* Ga2Si2O7 in P-1: DFT-r2SCAN volume 11.0 Å³/atom
* Y6Ge2SiS14 in P3: DFT-r2SCAN volume 21.2 Å³/atom
* Mg3VRh4 in Im-3m: DFT-r2SCAN volume 14.2 Å³/atom
* Cr5O12 in Pbcn: r2SCAN+U volume 11.9 Å³/atom